Simulation summary

LAK gives LiLaSn2 (Cmcm) (r2SCAN structure, axes c < a < b) a ballistic conductance per unit area across the (111) plane of 0.255 ×10¹⁵ S/m².
HSE06 hybrid DFT predicts that L12 Zn3Nb (cell and coordinates from the r²SCAN meta-GGA) has a ballistic conductance per unit area across the (001) plane of 0.492 ×10¹⁵ S/m², a ballistic conductance per unit area across the (110) plane of 0.505 ×10¹⁵ S/m² and a ballistic conductance per unit area across the (111) plane of 0.481 ×10¹⁵ S/m².
HSE06 hybrid DFT predicts that PtBaSi (No. 198) (cell and coordinates from the r²SCAN meta-GGA) has a ballistic conductance per unit area across the (001) plane of 0.163 ×10¹⁵ S/m², a ballistic conductance per unit area across the (110) plane of 0.172 ×10¹⁵ S/m² and a ballistic conductance per unit area across the (111) plane of 0.175 ×10¹⁵ S/m².
LAK predicts that Al4NiLu (No. 63) (relaxed using the r2SCAN functional, a the shortest axis and b the longest) has a ballistic conductance per unit area across the (001) plane of 0.511 ×10¹⁵ S/m², a ballistic conductance per unit area across the (100) plane of 0.556 ×10¹⁵ S/m², a ballistic conductance per unit area across the (010) plane of 0.287 ×10¹⁵ S/m², a ballistic conductance per unit area across the (110) plane of 0.542 ×10¹⁵ S/m², a ballistic conductance per unit area across the (101) plane of 0.554 ×10¹⁵ S/m² and a ballistic conductance per unit area across the (011) plane of 0.479 ×10¹⁵ S/m².
r²SCAN with spin–orbit coupling predicts that Sn3NiHf5 (No. 193) (cell and coordinates from the r²SCAN meta-GGA) has a ballistic conductance per unit area across the (0001) plane of 0.602 ×10¹⁵ S/m², a ballistic conductance per unit area across the (10-10) plane of 0.278 ×10¹⁵ S/m², a ballistic conductance per unit area across the (11-20) plane of 0.283 ×10¹⁵ S/m² and a ballistic conductance per unit area across the (10-11) plane of 0.500 ×10¹⁵ S/m².
r2SCAN meta-GGA gives hexagonal Laves phase Cr2Ta (cell and coordinates from the r²SCAN meta-GGA) a ballistic conductance per unit area across the (0001) plane of 0.657 ×10¹⁵ S/m², a ballistic conductance per unit area across the (10-10) plane of 0.504 ×10¹⁵ S/m², a ballistic conductance per unit area across the (11-20) plane of 0.521 ×10¹⁵ S/m² and a ballistic conductance per unit area across the (10-11) plane of 0.541 ×10¹⁵ S/m².
HSE06 hybrid DFT gives AuMg3 (No. 194) (cell and coordinates from the r²SCAN meta-GGA) a ballistic conductance per unit area across the (0001) plane of 0.411 ×10¹⁵ S/m², a ballistic conductance per unit area across the (10-10) plane of 0.548 ×10¹⁵ S/m², a ballistic conductance per unit area across the (11-20) plane of 0.533 ×10¹⁵ S/m² and a ballistic conductance per unit area across the (10-11) plane of 0.541 ×10¹⁵ S/m².
r2SCAN meta-GGA predicts that ZnSrSi (No. 194) (cell and coordinates from the r²SCAN meta-GGA) has a ballistic conductance per unit area across the (0001) plane of 0.0542 ×10¹⁵ S/m², a ballistic conductance per unit area across the (10-10) plane of 0.120 ×10¹⁵ S/m², a ballistic conductance per unit area across the (11-20) plane of 0.121 ×10¹⁵ S/m² and a ballistic conductance per unit area across the (10-11) plane of 0.114 ×10¹⁵ S/m².
HSE06 hybrid DFT gives RbAu3Ga2 (Pnma) (r2SCAN structure, axes b < c < a) a ballistic conductance per unit area across the (111) plane of 0.273 ×10¹⁵ S/m².
HSE06 hybrid DFT predicts that BaAg2 (P6/mmm) (r2SCAN structure) has a ballistic conductance per unit area across the (0001) plane of 0.236 ×10¹⁵ S/m², a ballistic conductance per unit area across the (10-10) plane of 0.357 ×10¹⁵ S/m², a ballistic conductance per unit area across the (11-20) plane of 0.358 ×10¹⁵ S/m² and a ballistic conductance per unit area across the (10-11) plane of 0.335 ×10¹⁵ S/m².
r2SCAN meta-GGA gives Cu2TlS2 (No. 139) (cell and coordinates from the r²SCAN meta-GGA) a ballistic conductance per unit area across the (001) plane of 0.181 ×10¹⁵ S/m², a ballistic conductance per unit area across the (100) plane of 0.422 ×10¹⁵ S/m², a ballistic conductance per unit area across the (110) plane of 0.407 ×10¹⁵ S/m², a ballistic conductance per unit area across the (101) plane of 0.410 ×10¹⁵ S/m² and a ballistic conductance per unit area across the (111) plane of 0.404 ×10¹⁵ S/m².
LAK predicts that L21 InPd2Y (cell and coordinates from the r²SCAN meta-GGA) (remark: the lattice has imaginary phonons at 295 K in one or more functionals) has a ballistic conductance per unit area across the (001) plane of 0.667 ×10¹⁵ S/m², a ballistic conductance per unit area across the (110) plane of 0.713 ×10¹⁵ S/m² and a ballistic conductance per unit area across the (111) plane of 0.754 ×10¹⁵ S/m².